First-principles data

ωB97X-D3(BJ) gives the transition state of the gas-phase ligand exchange MoO2(acac)2 + SiH3N(CH3)2 → MoO2(N(CH3)2)(acac) + SiH3OC(CH3)(CHC(CH3)(O)) (singlet path, step 1 of 2; acac: acetylacetonate) a Mo–O separation for the bond that undergoes scission in the reaction of 2.23 Å, a Mo–O Mayer BO (bond cleaved in the reaction) of 0.55, a Si–N separation for the bond that undergoes scission in the reaction of 1.84 Å, a Si–N Mayer BO (bond cleaved in the reaction) of 0.77, a Mo–N distance (bond formed in the reaction) of 2.29 Å and a Mayer bond order of the Mo–N bond formed in the reaction of 0.44.

ωB97X-D3(BJ) gives the gas-phase formation of MoO(OH)₃Cl and HCl from MoO(OH)₂Cl₂ and H₂O by protonolysis a new Mo–O bond length in the first product of 1.87 Å, a Mayer bond order of the first product's new molybdenum–oxygen bond of 1.03, a first product's Hirshfeld charge on molybdenum of 0.99 e, a H-Cl distance (new bond, second product) of 1.28 Å and a MBO(H–Cl) for the new bond in the second product of 0.99.

ωB97X-V predicts that the product complex of the gas-phase reaction MoO2(acac)2 + Si(NH2)3 → MoO(acac)2 + Si(O)(NH2)3 (doublet; second reactant: a molecular model of a K centre, which is a threefold Si with an unpaired electron; surface modeled: silicon nitride; acac: acetylacetonate) has a Mo–O separation for the bond that undergoes scission in the reaction of 1.90 Å, a Mo–O Mayer BO (bond cleaved in the reaction) of 0.89, a Si–O distance (bond formed in the reaction) of 1.64 Å and a Mayer bond order of the Si–O bond formed in the reaction of 1.09.